A neutral native carbon interstitial in TaNbC (tantalum niobium carbide) (P2/m) (24-site supercell, all Δμ = 0 relative to the elemental phases) was studied in PBE, where its E_f equals -0.76 eV.

A neutral missing germanium atom (site 4 of 5) in SnSi4Ge5 (Cm) (30-site supercell, all Δμ = 0 relative to the elemental phases) was studied in SevenNet-l3i5 (machine-learned potential), where its E_f equals 2.20 eV.

A neutral Sb vacancy in a sheet of BiSbSeTe2 (35-atom cell, from the pure elements) was studied in PET-OMat-S (machine-learned potential), where its E_f equals 1.75 eV.

A neutral missing manganese atom in Mn2Co4GaSi (manganese cobalt gallium silicide) (R-3m) (32-site supercell, all Δμ = 0 relative to the elemental phases) was studied in PBEsol, where its E_f equals 2.05 eV.

A neutral Bi vacancy (site 4 of 6) in Bi3Te2Se (P3m1) (36-atom cell, from the pure elements) was studied in PBEsol+D3 (remark: doubtful: it includes the strain energy of another functional's geometry), where its E_f equals 2.38 eV.

Within PBE, a neutral missing sulfur atom (site 1 of 2) in 4H-zinc sulphide (P63mc) ((0001) biaxial strain ε = +2.4%, 32-atom cell, S-rich limit) is found to have an E_f of 3.64 eV.

Within r2SCAN, a neutral missing scandium atom in TiSc2SiO7 (Cm) (33-site supercell, all Δμ = 0 relative to the elemental phases) (remark: doubtful: it includes the strain energy of another functional's geometry) is found to have an E_f of 14.83 eV.

A neutral missing silicon atom (site 1 of 2) in GdScSi2 (gadolinium scandium silicide) (Amm2) (28-site supercell, all Δμ = 0 relative to the elemental phases) was studied in PBE, where its E_f equals 2.27 eV.